| Compound | System | Functional | Remark | Result |
|---|---|---|---|---|
| gaseous BaCl | name: barium monochloride | B2GP-PLYP-D3(BJ)//ωB97X-D3(BJ) | not checked against measurements | VIE 5.00 eV; adiabatic IP 5.00 eV; vertical electron affinity 0.88 eV; adiabatic electron affinity 0.95 eV; E(neutral) − E(anion) at the anion's equilibrium geometry 0.94 eV |
| gaseous MoCl5(OMe2) | name: pentachloro(dimethyl ether)molybdenum | B2GP-PLYP-D3(BJ)//ωB97X-D3(BJ) | not checked against measurements | VIE 8.28 eV; adiabatic IP 8.25 eV; vertical electron affinity 3.37 eV; adiabatic electron affinity 3.69 eV; E(neutral) − E(anion) at the anion's equilibrium geometry 3.80 eV |
| gaseous MoCl4(PMe3) | name: tetrachloro(trimethylphosphine)molybdenum | PBE0-D3(BJ)//ωB97X-D3(BJ) | not checked against measurements | VIE 8.11 eV; adiabatic IP 7.94 eV; vertical electron affinity 1.78 eV; adiabatic electron affinity 2.59 eV; E(neutral) − E(anion) at the anion's equilibrium geometry 3.13 eV |
| gaseous GaH(NH3) | name: amminehydridogallium | r2SCAN-D4//ωB97X-D3(BJ) | not checked against measurements | VIE 7.20 eV; adiabatic IP 6.86 eV |
| gaseous TaF3(NH2) | name: amidotrifluorotantalum | ωB97M-V//ωB97X-D3(BJ) | not checked against measurements | VIE 7.96 eV; adiabatic IP 6.80 eV; vertical electron affinity 0.33 eV; adiabatic electron affinity 1.47 eV; E(neutral) − E(anion) at the anion's equilibrium geometry 1.92 eV |
| gaseous SrH2 | name: strontium dihydride | PBE0-D3(BJ)//ωB97X-D3(BJ) | not checked against measurements | VIE 7.42 eV; adiabatic IP (cation undergoes rearrangement) 5.36 eV; vertical electron affinity 0.66 eV; adiabatic electron affinity 0.75 eV; E(neutral) − E(anion) at the anion's equilibrium geometry 0.81 eV |
| gaseous HfCl2Br | name: bromodichlorohafnium | B2GP-PLYP-D3(BJ)//ωB97X-D3(BJ) | not checked against measurements | VIE 7.91 eV; adiabatic IP 7.67 eV; vertical electron affinity 1.32 eV; adiabatic electron affinity 1.34 eV; E(neutral) − E(anion) at the anion's equilibrium geometry 1.44 eV |
| gaseous GaH(NMe2) | name: (dimethylamido)hydridogallium | r2SCAN-D4//ωB97X-D3(BJ) | not checked against measurements | VIE 7.85 eV; adiabatic IP 6.68 eV; vertical electron affinity 0.74 eV; adiabatic electron affinity 1.25 eV; E(neutral) − E(anion) at the anion's equilibrium geometry 1.56 eV |